compound & symmetry & functional & atomic volume [Å³ per atom] \\
\hline
Zr6PtZn & Pm-3 & r²SCAN+SOC & 20.4 \\
CdIn$_{2}$GeSb$_{4}$ & I$\bar{4}$2m & PET-OMat-S+D3(BJ) (machine-learned potential) & 33.3 \\
SrCuZn$_{2}$Sn & Imm2 & r2SCAN & 21.0 \\
In$_{3}$Ga$_{4}$SbAs$_{6}$ & Cm & PBEsol & 25.7 \\